[HISS] As dangling bond with mixed Al/Ga/In back bonds (one of each) near the As-terminated In₀.₅Ga₀.₅As(001)/Al₂O₃ interface, 1.0 Å into the In0.5Ga0.5As from interface 2, the lower As-terminated (001) face of In0.5Ga0.5As against Al2O3, total charge 0, reaction: As-H + H′2 → As-H′ + HH′ (remark: one path at one site in one model; an end point may not be fully relaxed; the path dips below its end; not checked against measurements): reaction energy = 0.00 eV